Simulation summary

non-crystalline SiO<sub>2</sub> on top of a single MoS<sub>2</sub> monolayer, S atom (bonded to 3 Mo at 2.39 Å; 2.8 Å from the defect's centre; 1.5 Å into the monolayer MoS2 from the interface) at an O dangling bond (backed by one Si) (charge -1; 0.7 Å into the amorphous SiO2 from the interface) in a stack | HSE06 on HSE06+D3(BJ) geometries (remark: one small model of the interface) | intrinsic-atomic-orbital (IAO) charge of S (ground state) -0.09 e